1. Y2Co6Al3B in P-6m2, -3% uniaxial strain along [0001], other dimensions held: HSE06 hybrid DFT electronic density of states near the Fermi level (within about 0.4 eV) 0.287 states/eV per atom, maximum site-projected spin moment 1.740 μB